Computed values

HSE06 hybrid DFT gives P on Si's site next to a vacancy of Si in 4H-SiC (P63mc) (on the hexagonal site of Si and the quasi-cubic site of Si, net spin 1 μB at charge -2 and 0 μB at charge -3) (remark: such values missed their lab check) a relaxation energy (charge -2, from the geometry of charge -3) of 0.37 eV, a Huang Rhys factor (charge -2, from the geometry of charge -3) of 4.8, an effective phonon energy (charge -2, along the -2/-3 configuration coordinate) of 67 meV, a relaxation energy (charge -3, from the geometry of charge -2) of 0.40 eV, a Huang Rhys factor (charge -3, from the geometry of charge -2) of 5.1 and an effective phonon energy (charge -3, along the -2/-3 configuration coordinate) of 73 meV.